Calculated properties

Cu₃LiS₄Ti (space group P4̄3m); PBE; net spin moment 0.00 μB per atom
Ag₅Ba₂LaS₆ (space group C2/m); PBE; net spin moment 0.00 μB per atom
Li2HfI6 (space group P-31m); r²SCAN+rVV10; net spin moment 0.00 μB per atom
AsNiTi (space group P4/nmm); r2SCAN; net spin moment 0.00 μB per atom
Pd3Ge (space group Cmcm); r2SCAN; net spin moment 0.00 μB per atom
GdIrPt (space group P4122); r2SCAN; net spin moment 2.39 μB per atom
CsSc2AsS2 (space group P-3m1); r2SCAN; net spin moment 0.00 μB per atom
SiTe₃Tl₃ (space group R3̄); r2SCAN; net spin moment 0.00 μB per atom
cubic fluoroperovskite BeF₃Rb; r2SCAN; net spin moment 0.00 μB per atom
CsF₂La₃O₄ (space group P3̄m1); HSE06; net spin moment 0.00 μB per atom
LiRh2B2 (space group C2/c); r2SCAN; net spin moment 0.00 μB per atom
BrClCu (space group P2₁); r²SCAN+rVV10; net spin moment 0.00 μB per atom
K3AlZrBr10 (space group P1); r2SCAN; net spin moment 0.00 μB per atom
MnFeO(AsO4) (space group C2/c); r2SCAN; net spin moment 0.00 μB per atom
AgCl₆Tc (space group C2); HSE06+D3; net spin moment 0.25 μB per atom
O₆TeTl₂ (space group P312); r2SCAN; net spin moment 0.00 μB per atom
CsFeO2 (space group Pca21); r²SCAN+U; net spin moment 0.00 μB per atom
Li₂SiY (space group Cmcm); PBE; net spin moment 0.00 μB per atom
AsGaY₂ (space group Pmmn); r2SCAN; net spin moment 0.06 μB per atom
MnHfO3 (space group R-3); r2SCAN; net spin moment 0.00 μB per atom
BrLi₂NbSe₂ (space group R3̄m); HSE06+D3; net spin moment 0.00 μB per atom
CuF₆FeK (space group P2₁/c); r2SCAN; net spin moment 0.00 μB per atom
CsIrS₂ (space group R3̄m); r²SCAN+rVV10; net spin moment 0.00 μB per atom
Bi2SnO2F4 (space group Cmcm); PBE; net spin moment 0.00 μB per atom
Cs₃Rb₃S₄Se₂ (space group P6̄2m); r²SCAN+rVV10; net spin moment 0.00 μB per atom
F₆FeKRb₂ (space group P2₁/c); PBEsol; net spin moment 0.00 μB per atom
Na2FeS2 (space group Ibam); PBE; net spin moment 0.00 μB per atom
CsCoF3 (space group P63/mmc); r²SCAN+U (remark: the magnetic order is undecided); net spin moment 0.60 μB per atom
CaCdSi2O4(OH)4 (space group P1); r²SCAN+rVV10; net spin moment 0.00 μB per atom
O₆PdSr₂W (space group Fm3̄m); r2SCAN; net spin moment 0.00 μB per atom
Tc3Ni (space group P63/mmc); r2SCAN; net spin moment 0.00 μB per atom
Th2Ru3Ir3B4 (space group P6/mmm); r2SCAN (remark: the magnetic order is undecided); net spin moment 0.00 μB per atom